Calculated properties

crystal, method, remark, ΔE_rxn (species adsorbed separately) [eV]
*CH3NH → *CH3N + *H over Ru(10-15), r2SCAN+rVV10//rev-vdW-DF2, not checked against measurements, -0.27
step in which adsorbed CH3CH and adsorbed O react to give adsorbed CH3C and adsorbed OH on Mo(321), optB88-vdW//rev-vdW-DF2, not checked against measurements, 0.00